H-Ge(111) surface with each top Ge atom singly terminated, etch step (*Ge)SiH2F + HF(g) → *GeH + SiH2F2(g) (HF breaking the last Si-Ge back bond), lateral cell size: 1.25 nm²; transition-state theory on HSE06-D3(BJ)//r2SCAN+rVV10 with a ωB97M-V cluster correction (remark: r2SCAN+rVV10 missed its lab check on barriers); log10 of the rate of crossing the barrier in s⁻¹ (from the gas at 1 Torr, per free site, 25 °C) -17.9; log10 of the rate of crossing the barrier in s⁻¹ (from the gas at 1 Torr, per free site, 250 °C) -9.2; log10 of the rate of crossing the barrier in s⁻¹ (from the gas at 1 Torr, per free site, 600 °C) -4.5; log10 of the rate constant of crossing the barrier in s⁻¹ (from the adsorbed state, 25 °C) -12.4; log10 of the rate constant of crossing the barrier in s⁻¹ (from the adsorbed state, 250 °C) -2.1